Simulation summary

EuCuTeO6 in P-31c, at 300 K
functional: r2SCAN
50% quantile of the κ_L-weighted phonon frequency distribution for a 100 nm grain size: 83 1/cm
90% quantile of the κ_L-weighted phonon frequency distribution for a 100 nm grain size: 261 1/cm

CoZnTeO₆ in P3̄1c, 300 K
functional: r²SCAN+U
50% quantile of the κ_L-weighted phonon frequency distribution for a 100 nm grain size: 92 1/cm
90% quantile of the κ_L-weighted phonon frequency distribution for a 100 nm grain size: 275 1/cm

calcium hexaborate in P2₁/c, 600 K
functional: r2SCAN
50% quantile of the κ_L-weighted phonon frequency distribution for a 100 nm grain size: 81 1/cm
90% quantile of the κ_L-weighted phonon frequency distribution for a 100 nm grain size: 696 1/cm

double perovskite MnNiTb₂O₆, 300 K
functional: r²SCAN+U
50% quantile of the κ_L-weighted phonon frequency distribution for a 100 nm grain size: 75 1/cm
90% quantile of the κ_L-weighted phonon frequency distribution for a 100 nm grain size: 245 1/cm

aluminum chromium sulfide AlCr₅S₈ in F4̄3m, 600 K
functional: r2SCAN
50% quantile of the κ_L-weighted phonon frequency distribution for a 100 nm grain size: 76 1/cm
90% quantile of the κ_L-weighted phonon frequency distribution for a 100 nm grain size: 193 1/cm

KInTe2 in I4/mcm, at 300 K
functional: r²SCAN+rVV10
50% quantile of the κ_L-weighted phonon frequency distribution for a 100 nm grain size: 41 1/cm
90% quantile of the κ_L-weighted phonon frequency distribution for a 100 nm grain size: 113 1/cm

H-LaBO3 in P21/m, at 300 K
functional: r2SCAN
50% quantile of the κ_L-weighted phonon frequency distribution for a 100 nm grain size: 76 1/cm
90% quantile of the κ_L-weighted phonon frequency distribution for a 100 nm grain size: 262 1/cm

La4O4SeS2 in Amm2, at 300 K
functional: r2SCAN
50% quantile of the κ_L-weighted phonon frequency distribution for a 100 nm grain size: 75 1/cm
90% quantile of the κ_L-weighted phonon frequency distribution for a 100 nm grain size: 239 1/cm

SnSrB₂S₆ in R3̄, 300 K
functional: r2SCAN
50% quantile of the κ_L-weighted phonon frequency distribution for a 100 nm grain size: 49 1/cm
90% quantile of the κ_L-weighted phonon frequency distribution for a 100 nm grain size: 126 1/cm

barium palladium sulfide Ba₆PdS₅ in C2/m, 600 K
functional: r²SCAN+rVV10
50% quantile of the κ_L-weighted phonon frequency distribution for a 100 nm grain size: 44 1/cm
90% quantile of the κ_L-weighted phonon frequency distribution for a 100 nm grain size: 95 1/cm

zinc manganese fluoride ZnMnF₄ in P2₁/c, 300 K
functional: r²SCAN+U
50% quantile of the κ_L-weighted phonon frequency distribution for a 100 nm grain size: 87 1/cm
90% quantile of the κ_L-weighted phonon frequency distribution for a 100 nm grain size: 217 1/cm

zinc tin oxide Zn₂Sn₃O₈ in P6₃mc, 600 K
functional: r2SCAN
50% quantile of the κ_L-weighted phonon frequency distribution for a 100 nm grain size: 65 1/cm
90% quantile of the κ_L-weighted phonon frequency distribution for a 100 nm grain size: 205 1/cm